Calculated properties

Q: What does PET-OMat-S (machine-learned potential) give for sphalerite (ZnS) ((001) in-plane biaxial strain of +1.5%)?
A: The E<sub>strain</sub> is 2.468 meV/atom and the mean in-plane stress (negative in compression) is 1.323 GPa.

Q: What does PET-MAD-S 1.6 (machine-learned potential) give for cubic CaF<sub>2</sub> ((001) in-plane biaxial strain of -1%)?
A: The E<sub>strain</sub> is 1.467 meV/atom and the mean in-plane stress (negative in compression) is -1.761 GPa.

Q: What does CHGNet 0.3.0 (machine-learned potential) give for Pt2Si [I4/mmm] (+1.5% uniaxial strain along [100]) (remark: doubtful)?
A: The E<sub>strain</sub> is 1.008 meV/atom and the uniaxial stress σ (positive in tension) is 1.414 GPa.

Task: estimate the SCC-DFTB (tight binding) result for hexagonal diamond Si [P6<sub>3</sub>/mmc, No. 194] ([11-20] axis strained uniaxially by +1%).
Answer: E<sub>strain</sub> 1.013 meV/atom and uniaxial stress σ (positive in tension) 1.590 GPa

Task: estimate the PET-OMat-S+D3(BJ) (machine-learned potential) result for Li<sub>3</sub>Sb [Fm-3m, No. 225] ([110] axis strained uniaxially by -0.8%).
Answer: E<sub>strain</sub> 0.194 meV/atom and uniaxial stress σ (positive in tension) -0.520 GPa

Q: What does PET-OMat-S (machine-learned potential) give for c-BN ([110] axis strained uniaxially by +2.4%)?
A: The E<sub>strain</sub> is 8.088 meV/atom and the uniaxial stress σ (positive in tension) is 18.48 GPa.

Task: estimate the DFT (r2SCAN) result for zinc-blende SiC (uniaxial ε_[111] = +4.5%, ε<sub>⊥</sub> = 0).
Answer: E<sub>strain</sub> 34.56 meV/atom and uniaxial stress σ (positive in tension) 22.75 GPa

Q: What does DFT-PBE give for cubic AlAs ([001] axis strained uniaxially by +4.5%)?
A: The E<sub>strain</sub> is 11.20 meV/atom and the uniaxial stress σ (positive in tension) is 3.534 GPa.